Simulation summary

| Compound | System | Theory | Remark | Isotropic ¹⁷⁷Hf hyperfine coupling a [MHz] | Axial ¹⁷⁷Hf hyperfine coupling b (A∥ = a + 2b) [MHz] |
|---|---|---|---|---|---|
| baddeleyite-type hafnium oxide | F incorporated on the O sublattice paired with a vacancy on the O sublattice (F_O–V_O), charge 0, spin 1/2, on the O site with 4 Hf at a mean 2.20 Å and the O site with 3 Hf at a mean 2.08 Å, about C1 symmetry, nucleus: Hf with 6 O at 2.04 to 2.25 Å, 3.29 Å from the atom with the most spin | r²SCAN on HSE06 geometries | hardly checked against measurements for such a metal; the orbital term is left out, and may be large; the isotropic part lacks core polarization | 48.4 | 4.63 |